[DD-PBE0 on HSE06 geometries] bixbyite In2O3 (Ia-3), Ga on In's site next to N on O's site, charge 0, spin 1/2, on the In site with 6 O at a mean 2.19 Å, about C1 symmetry, nucleus: In with 5 O at 2.15 to 2.23 Å and 1 N at 2.18 Å, 2.18 Å from the atom with the most spin (remark: the sign means little, as η is near 1): ¹¹⁵In nuclear quadrupole coupling constant = 137 MHz
[ωB97M-V/SMD//B3LYP-D4] the transition state in the aqueous cleavage of the Ti-O bond of Ti(OH)3-OTi(OH)3 (a cluster model of TiO2) by water, 4 further explicit waters, in pure water, hydrolysis; at this point: Ti-O breaks: Wiberg bond order between the central Ti and the leaving O = 0.06, intrinsic atomic orbital partial charge on the central titanium atom = 1.39 e, charge of the departing O atom in the intrinsic atomic orbital basis = -0.70 e
[r²SCAN+rVV10] OH adsorbed on α-cristobalite SiO2(101) with 4.9 Cl per nm², coverage 0.61 per nm², intact (remark: at best metastable, as a reacted form is lower in r2SCAN+rVV10): Bader net charge on the adsorbed molecule or its fragments = -0.42 e, vacuum energy level shift on adsorption = -0.17 eV, adsorbate magnetic moment, Hirshfeld spin analysis, magnitude = 0.50 μ_B
[r²SCAN+rVV10] freestanding (010)-oriented ZrO2 thin film 6 cation layers thick, cut from the ferroelectric orthorhombic Pca2_1 phase, c-axis polarization, NH-for-O substitution on both sides of the slab (1 per side, cell area 27 Å²) (remark: not checked against measurements; the bare film is only metastable): surface functionalization energy per O replaced by NH (from the bare film, reactant NH3, byproduct H2O, negative if downhill) = 1.240 eV
[rev-vdW-DF2 on r²SCAN+rVV10 geometries] one S atom on free-standing graphene with a single C vacancy whose 3 rim atoms are replaced by N, at the transition state for passing through (remark: bonds of the sheet break open): total spin magnetic moment = 0.82 μ_B
[PBEsol on HSE06 geometries] corundum (Al2O3), H_i-Ga_Al associate, charge 0, spin 1/2, about C3 symmetry, nucleus: Al with 6 O at 1.85 to 1.98 Å, 3.67 Å from the atom with the most spin, mean of 3 alike, the higher in isotropic coupling's size of 2 such (remark: this charge is never the stable one): ²⁷Al CQ = 2.08 MHz, site spin magnetisation (Voronoi-cell integration) = 0.003 electrons
[HSE06] wurtzite ZnO, N_O-Ag_Zn associate, charge 0, spin 1, about C1 symmetry, nucleus: N with 3 Zn at 1.97 to 2.08 Å and 1 Ag at 2.02 Å, part of the defect and with the most spin (remark: the ground state is unsure): ¹⁴N A-tensor eigenvalue of smallest magnitude = -9.43 MHz, intermediate-magnitude principal value of the ¹⁴N hyperfine tensor = 28.8 MHz, principal ¹⁴N hyperfine coupling constant of largest magnitude = 30.7 MHz, core spin-polarisation contribution to the ¹⁴N Fermi contact term = -26.9 MHz
[HSE06] a regular N atom (as a self-trapping site) near the interface of SiO2 on Si3N4, 3.1 Å into the amorphous Si3N4 from interface 1, at a site bonded to 3 Si (remark: one site in one model; this method missed its lab check): trap energy ET − EV for the 0/-1 transition, with respect to the a-Si3N4 valence band = 3.36 eV, conduction band minimum of amorphous Si3N4 minus the (0/-1) charge transition level = 1.08 eV, trap energy ET − EV for the 0/-1 transition, with respect to the a-SiO2 valence band = 5.78 eV, conduction band minimum of amorphous SiO2 minus the (0/-1) charge transition level = 1.70 eV
[PBEsol] structurally amorphous Cr3Si, melt-quenched, spin-polarised run started ferromagnetic (remark: from only one cell; a learned potential made the glass): minimum Si–Si interatomic distance = 2.37 Å, shortest Si–Cr distance = 2.25 Å, minimum Cr–Cr interatomic distance = 2.18 Å
[HSE06-D3(BJ)//r²SCAN+rVV10] bare AlN(10-10), etch step COF2(g) → COF (on 1 Al and 1 N) + F (on 1 Al), with the surface's Al-N formed, and Al-N parted (COF2 breaking its C-F bond), 0.93 nm² cell (remark: crowded by its periodic images): computed energy gap Eg of the thin slab with its surface states prior to the reaction = 3.89 eV, highest occupied level of the slab relative to the vacuum level before reaction = -6.34 eV, lowest unoccupied orbital energy of the initial slab on the absolute vacuum scale = -2.45 eV, computed thin-slab band gap including surface states with the products adsorbed = 3.98 eV
[a mean-field microkinetic model on optB88-vdW//rev-vdW-DF2 (worse than guessing on published processes)] thermal ALD of Mo on Mo(111) from MoH2Cp2, then O2, doses: 10 Pa for 2 s then 100 Pa for 10 s, with 5 s purges (remark: this model missed its lab check; the growth of metal is probably false, as such processes give oxides; the precursor already loosens a ligand as it lands; the model has no sink for the precursor's carbon, so any that stays limits growth; no sign that the precursor is stable; saturation is unsure, as dense layers rebuild the surface): ALD process window, max. temperature (50–400 °C scanned) = 400 °C
[r²SCAN] As substituted at Si sites of the B20 CoSi(001)/Ti(0001) coincidence interface, most stable site, solute coverage 1 per 1.15 nm², surface-cell ratio 6:15, rotation angle 0°, Ti strain 3.4% and -0.5% (remark: an idealized interface, with no sites tried inside the Ti; the partner has distorted; r2SCAN probably overstates its magnetism; a lower structure may exist; a lower, rearranged form isn't counted; may not be fully relaxed; the host has moments that may be an artifact; the interface was relaxed in a higher electronic state): shortest As–Co interatomic distance involving the solute = 2.40 Å, shortest As–Ti interatomic distance involving the solute = 2.51 Å, shortest As–Si interatomic distance involving the solute = 2.75 Å, Voronoi volume of the As solute = 13.1 Å³